Calculated properties

r²SCAN run on Zr32C31S (Pm-3m), no spin finished: ρ_calc = 6.52 g cm⁻³, atomization energy per atom = 7.60 eV per atom, total density of states (TDOS) at EF = 0.147 per eV per atom
r²SCAN run on Sr4Al6O13 (I-43m) finished: net magnetization = 0.00 Bohr magnetons per atom
GGA-PBEsol run on (211)-oriented Zr6Cu7Zn16 surface (Fm-3m) finished: surface formation energy = 1.83 J/m²
r²SCAN+rVV10, with faces that a learned potential relaxed and DFT didn't run on K2NaGaAs2 (Ibam) finished: nanoparticle formation energy ΔEf at a size of 5 nm, using slab models relaxed only with a machine-learned interatomic potential = -0.564 eV per atom
r²SCAN run on CuRh2Te4 (Fd-3m) finished: ρ_calc = 7.73 g cm⁻³, energy above the lowest-energy combination of other phases = 1 meV atom⁻¹, atomization energy per atom = 3.81 eV per atom, total density of states (TDOS) at EF = 0.46 per eV per atom
r²SCAN run on TiPd5Ge (P4/mmm) finished: net magnetization = 0.00 Bohr magnetons per atom
HSE run on NdBN (Cmcm) (remark: 4f levels left out) finished: calculated energy gap = 0.00 eV
a search for surface states (r²SCAN) run on CuAl3P2Se2 (P-4m2) finished: calculated surface Eg with a semi-local functional = 1.20 eV
HSE run on MgGeTeO6 (P312) finished: calculated smallest valence-to-conduction band separation at the same k-point = 4.99 eV, calculated band gap in the presence of spin-orbit coupling = 4.86 eV, ρ_calc = 5.47 g cm⁻³, energy above the lowest-energy combination of other phases = -9 meV atom⁻¹
HSE run on CaAgF4 (I4/mcm) finished: calculated energy gap = 3.20 eV
r²SCAN run on Hf2Be2Tl (P4/mbm) finished: mean atomic volume = 16.2 Å3/atom
r²SCAN+rVV10 run on rock salt KCl finished: K0 = 21 GPa [experiment: bulk modulus = 17.4 GPa (ultrasonic)]
GGA-PBEsol run on Ti3AsN (Cmcm) finished: formation energy = -1.39 eV per atom
HSE06+D3 run on ZnWN2 (P63mc) finished: calculated smallest valence-to-conduction band separation at the same k-point = 2.10 eV, calculated band gap in the presence of spin-orbit coupling = 0.63 eV, ρ_calc = 11.31 g cm⁻³, energy above the lowest-energy combination of other phases = 36 meV atom⁻¹
r²SCAN+U run on MgMnO(PO4) (Cc) finished: net magnetization = 0.00 Bohr magnetons per atom
r²SCAN run on In2TeSe2 (I41md) finished: ρ_calc = 4.85 g cm⁻³, energy above the lowest-energy combination of other phases = -7 meV atom⁻¹, atomization energy per atom = 3.04 eV per atom
r²SCAN run on Fe2GaO6 (P321) finished: mean atomic volume = 9.3 Å3/atom
r²SCAN+rVV10 run on CsBiF6 (R-3) finished: shear elastic modulus = 8 GPa, Young's modulus E = 21 GPa
r²SCAN run on alpha-Zn2P2O7 finished: formation energy = -2.19 eV per atom
r²SCAN run on CuPtAsSe2 (Cmc21), (130) surface finished: work function Φ = 5.26 eV
r²SCAN+rVV10 run on Hf2GaSb3 (P-4m2) finished: shear elastic modulus = 71 GPa, Young's modulus E = 173 GPa
r²SCAN run on Y3Rh7Ge4 (C2/m) finished: formation energy = -0.92 eV per atom
r²SCAN run on Fe4Al3Si (I4/mmm) finished: net magnetization = 0.00 Bohr magnetons per atom
r²SCAN, for its lowest face run on Hf4GaN2 (Cmcm) finished: surface formation energy per unit area = 1.73 J/m², Φ = 3.75 eV